Calculated properties

LaTi2FeO6 (R3), neutral Fe-on-La antisite, 40-atom cell, from the pure elements by r²SCAN -> formation energy 5.02 eV
Pb3ZnSTe3 (Amm2), (010) face, 11.8 Å thick film by HSE -> calculated smallest direct gap 1.849 eV
chalcopyrite CuInSe2 (I-42d), Bi substituting for In, 1 in 8 by r2SCAN+D3(BJ) (remark: doubtful: it includes the strain energy of another functional's geometry) -> substitution energy 1.61 eV
Y-Pt-Pd-In compound Y3PtPd2In3 (P-62m), (10-10) face, 13.1 Å thick film by r2SCAN+SOC -> calculated band gap 0.00 eV
Ba2MgPtO6 (Fm-3m), neutral Ba vacancy, 30-atom cell, from the pure elements by TM (remark: doubtful: it includes the strain energy of another functional's geometry) -> formation energy 9.30 eV
iron aluminum silicide (Fe3Al2Si3) (P-1), Hf_Fe center (12-fold site), 1/12 substitution by SCAN+rVV10 (remark: doubtful: it includes the strain energy of another functional's geometry) -> substitution energy 3.83 eV
Gd2CuPtAl8Ge4 (C2/m) by HISS -> calculated band gap 0.00 eV
CuBiSF2 (Cmcm), (110) face, 14.7 Å thick film by r2SCAN+SOC -> ionization energy 5.75 eV
BaCuSF, thin film exposing the (100) face, with a thickness of about 8 Å by HSE -> ionization energy 4.27 eV
UCu2Ge2 (I4/mmm), Y substituting for U, 1 in 5 by DFT-LDA -> density of states within about 0.4 eV of the Fermi level 1.255 states/eV per atom, spin polarisation near the Fermi level 70.46 %, net spin moment of the cell 9.884 μB, largest spin moment on one atom 2.088 μB
zirconium vanadium tungsten nitride (ZrV2WN2) (Pmma) by GGA-PBEsol -> calculated band gap 0.00 eV
vanadium carbide (V3C2) (R-3c) by r²SCAN -> lattice constant a 5.061 Å, lattice constant c 13.75 Å, density 5.777 g/cm³, mean distance to the nearest neighbour 1.995 Å, shortest distance between two atoms 1.995 Å
Sc-Hf-Al compound Sc4HfAl2 (R-3m), (10-11) face, 4.1 Å thick film by HSE (remark: doubtful: it includes the strain energy of another functional's geometry) -> surface energy 1.59 J/m²
Mg-Au-Zn compound MgAu6Zn5 (Immm), (001) face, 6.6 Å thick film by r²SCAN -> mean distance to the nearest neighbour 2.722 Å, distance between the film's outermost nuclei 4.705 Å, shortest distance between two atoms 2.691 Å
B2 PdCu (Pm-3m), Mg_Pd center, Mg doping level: 25% by r2SCAN+rVV10 -> density of states within about 0.4 eV of the Fermi level 0.306 states/eV per atom
hexagonal LaH3O3 (P63/m) by PET-OMat-S (machine-learned potential) -> volume 10.4 Å³ per atom
Sn2S3Te (Pmc21) by TM (remark: doubtful: it includes the strain energy of another functional's geometry) -> formation energy -0.43 eV per atom
hafnium zirconium titanium nitride (HfZrTi2N4) (P4mm), (110) face, 4.4 Å thick film by GGA-PBEsol -> work function 2.72 eV
zinc titanium nitride (ZnTiN2) (Pna21), (010) face, 16.2 Å thick film by GGA-PBEsol -> electron affinity 2.67 eV
calcium palladium antimonide (Ca2Pd6Sb) (C2/m) by GGA-PBEsol -> formation energy -0.59 eV per atom
gallium aluminum arsenide (GaAlAs2) (P-3m1) by SCAN+rVV10 (remark: doubtful: it includes the strain energy of another functional's geometry) -> formation energy -0.11 eV per atom
Ba2TeH2 (I4/mmm) by HSE -> shear modulus (Hill average) 17.98 GPa, Young's modulus (Hill average) 45.40 GPa, elastic constant C11 71.58 GPa, elastic constant C12 12.42 GPa, elastic constant C13 19.52 GPa, elastic constant C33 45.14 GPa
U2N2Te (P-3m1), neutral Vac_N center, periodic cell with 30 atoms by GGA-PBEsol -> density of states within about 0.4 eV of the Fermi level 1.962 states/eV per atom, spin polarisation near the Fermi level 68.73 %, net spin moment of the cell 24.33 μB, largest spin moment on one atom 1.642 μB
gold gallium antimonide (Au2Ga2Sb) (P63/mmc), (0001) face, 19.2 Å thick film by r²SCAN -> work function 4.22 eV
Ba2ScPbO6 (Fm-3m) by r2SCAN+rVV10 -> density of states within about 0.4 eV of the Fermi level 0.714 states/eV per atom
4H-Ag, Ru_Ag center (site 1 of 2), 1/36 substitution by GGA-PBEsol -> lattice constant a 2.867 Å, lattice constant c 9.321 Å, mean distance from the doped site to its 12 nearest neighbours 2.837 Å, change in volume per atom -0.641 %
CaBe2Ge2-type SrPd2Sb2, (100) face, 9.3 Å thick film by GGA-PBEsol -> work function 3.99 eV
niobium aluminum carbide (Nb4AlC3) (P63/mmc), Li_Al center, Li doping level: 25% by HSE -> density of states within about 0.4 eV of the Fermi level 0.246 states/eV per atom
Cd3Hg3Se2Te4 (P1) by GGA-PBEsol -> lattice constant a 4.392 Å, lattice constant b 7.647 Å, lattice constant c 10.94 Å
nickel gold tin antimonide (NiAuSnSb), thin film exposing the (11-20) face, approximately 10 Å thick, indexed in the ordered unit cell, with Pb on the outermost Sn sites by GGA-PBEsol -> mean distance to the nearest neighbour 2.574 Å, height between the outermost atoms 8.584 Å, distance from a replaced site to the nearest atom of the rest of the film 2.703 Å
tungsten molybdenum chromium carbide (W4Mo3CrC8) (Amm2), neutral Vac_Mo center (site 2 of 3), 32-atom supercell, referenced to the pure elements by GGA-PBEsol -> formation energy 6.32 eV
Sc4TiIr5 (P4/mmm) by HSE -> calculated band gap 0.00 eV